We ran DD-PBE0 on HSE06 geometries on yttrium incorporated on the aluminum sublattice paired with the oxygen self-interstitial (Y_Al–O_i) in α-aluminum oxide (charge +1, spin 1/2, about C1 symmetry, nucleus: O with 3 Al at 1.82 to 1.95 Å and 1 Y at 2.08 Å, 2.38 Å from the atom with the most spin) and found that its isotropic hyperfine interaction with the oxygen-17 nucleus is -6.25 MHz, its anisotropic part b of the ¹⁷O hyperfine interaction (A∥ = a_iso + 2b) is -4.38 MHz, its oxygen-17 quadrupole coupling constant (QCC) is 2.91 MHz and its spin density integrated over the atom's Voronoi cell is 0.021 electrons. We ran r2SCAN on HSE06 geometries on lanthanum incorporated on the hafnium sublattice paired with tantalum incorporated on the hafnium sublattice (La_Hf–Ta_Hf) in baddeleyite-type hafnia (charge -1, spin 1/2, about C1 symmetry, nucleus: O with 3 Hf at 2.07 to 2.34 Å, 1 Ta at 2.25 Å and 1 O at 2.38 Å, 2.25 Å from the atom with the most spin) (remark: in a test radical the isotropic part was over 25% off the all-electron value) and found that its isotropic hyperfine interaction with the oxygen-17 nucleus is -3.23 MHz and its anisotropic part b of the ¹⁷O hyperfine interaction (A∥ = a_iso + 2b) is -3.36 MHz. We ran HSE06 on nickel incorporated on the zirconium sublattice (Ni_Zr) in monoclinic zirconium dioxide [P2_1/c] (charge +2, spin 1, about C1 symmetry, nucleus: O with 1 Ni at 1.86 Å and 2 Zr at 2.11 to 2.17 Å, 2.59 Å from the atom with the most spin) (remark: a lower, rearranged state exists) and found that its isotropic hyperfine interaction with the oxygen-17 nucleus is -2.98 MHz, its anisotropic part b of the ¹⁷O hyperfine interaction (A∥ = a_iso + 2b) is -3.19 MHz, its oxygen-17 quadrupole coupling constant (QCC) is -8.12 MHz, its EFG asymmetry parameter η is 0.13, its spin density integrated over the atom's Voronoi cell is 0.029 electrons and its net s-electron spin within the atom's projector augmented-wave sphere is 0.001 electrons.